First-principles data

At the PBEsol level, BeZn3Se4 in P-43m (+1.5% uniaxial strain along [001]) shows a volume of 21 Å³/atom.

At the r²SCAN+SOC level, V7Mo in P4/mmm shows a volume of 14 Å³/atom.

At the HSE06 level, Ge2Sb2Se5 in Cm shows a theoretical smallest direct gap of 0.405 eV.

At the PET-MAD-S 1.6 (machine-learned potential) level, ScGaGe in Cmcm shows a shear modulus (Hill average) of 43.07 GPa, a Young's modulus (Hill average) of 110.3 GPa, a Poisson's ratio (Hill average) of 0.280, a longitudinal speed of sound in a polycrystal of 4.973 km/s, a transverse speed of sound in a polycrystal of 2.747 km/s and an elastic Debye temperature of 346.7 K.

According to HSE06, PbMn2F6 in P-31m (ferromagnetic (11-20) planes stacked antiferromagnetically) has a largest spin moment on one atom of 4.641 μB.

According to SCAN, Tl2SeCl4Br2 in I4/mmm ((001) biaxial strain, ε = +1.5%) has a hole mass (harmonic mean over directions) of 2.076 m_e.

At the PBEsol level, TaVO4 in Pmc2_1 shows a lowest optical phonon at the zone centre (negative if imaginary) of 35.71 cm⁻¹.

At the r2SCAN level, monoclinic Cu2SiS3 in Cc ((001) biaxial strain, ε = +3%) shows a mean electron mass of 0.24 m_e.